bare Rh(111) surface, surface Rh atom (bonded to 9 Rh, and to Si of the adsorbate; 0.1 Å above the adsorbate-free surface's top heavy atom) beside the adsorbed product of the step SiMe3(NMe2) → SiMe3* + NMe2*, 1.01 nm⁻² coverage / r2SCAN+rVV10 (remark: the product may have lower forms) / shortest Rh–Rh bond: 2.67 Å / longest Rh-Rh bond distance: 2.72 Å / Rh(surface)-Si(adsorbate) bond distance: 2.34 Å